First-principles data

At the HSE06 + spin-orbit coupling level, the In₀.₅₆₂₅Al₀.₃₁₂₅Ga₀.₁₂₅As/InₓAl₁₋ₓAs (x = 0.5625) heterojunction, pseudomorphic on InP(001) shows a conduction band offset Ec(second layer) − Ec(first layer) of 0.157 eV, a valence band offset Ev(first layer) − Ev(second layer) of 0.0674 eV, a calculated energy gap of the first layer of 1.07 eV and a calculated energy gap of the second layer of 1.29 eV.